DFT results

Formula  Symmetry  System  Theory  Remark  γ_eng at τ_peak [%]
Al2O3  R-3c  corundum-type structure, in shear on (01-12) along [01-1-1], other stresses relaxed  r²SCAN  not checked against measurements  24.5
iridium  No. 225  pure shear stress on the (110) plane in the [11̄0] direction  RPBE  not checked against measurements; in r2SCAN an instability sets in before the peak  24.5
molybdenum disilicide  No. 139  C11b-type, sheared along [100] on the (013) plane, remaining stresses relaxed to zero  r²SCAN  not checked against measurements  20
tungsten  No. 229  pure shear stress on the (110) plane in the [001] direction  RPBE  not checked against measurements  31.5
molybdenum  No. 229  pure shear stress on the (110) plane in the [11̄1] direction  r²SCAN  not checked against measurements  18.8
ruthenium aluminide  No. 221  pure shear stress on the (112) plane in the [111̄] direction  r²SCAN  not checked against measurements; run without spin, though a magnetic state lies lower at the highest stress; in r2SCAN an instability sets in before the peak  26.5
aluminum arsenide  No. 216  pure shear stress on the (111) plane in the [11̄0] direction  RPBE  not checked against measurements  31.5
GaN  P63mc  wurtzite structure, in shear on (11-22) along [-1-123], other stresses relaxed  RPBE  not checked against measurements  28